Q: What does transition-state theory on rev-vdW-DF2//r²SCAN+rVV10 give for the reaction Hf(NEtMe)4 → HfC12H32N4(H)* (in which the surface's O-H bond parts, with what it took from the surface in brackets; Hf(NEtMe)4 = tetrakis(ethylmethylamido)hafnium) at a full inhibitor layer of ethanol (bound by EtOH + OH* → C2H5O* + H2O; 5.9 per nm²), less one molecule per cell, on amorphous HfO2 with 6.7×10¹⁴ OH/cm² (10 Pa gas pressure, 1.19 nm² cell) (remark: not checked against measurements; a product has no bond to the surface, and might desorb; an unconfirmed saddle; one patch of a glass that a learned potential made; with estimated vibrations)?
A: The log10 of the reverse rate constant in s⁻¹ (250 °C) is 12.9.

Task: estimate the r²SCAN+rVV10 result for the reaction Ru(EtCp)* + H2 → RuH* + EtCpH on TiN(111), with a full layer of O in the places of the next N, and H on one O in three, carrying the product of O-H* + Ru(EtCp)2 → O-Ru(EtCp)* + EtCpH (0.93 nm² surface unit cell) (remark: a structure isn't fully relaxed; the precursor's own reaction is doubtful).
Answer: length of the new Ru-H bond in the product 1.60 Å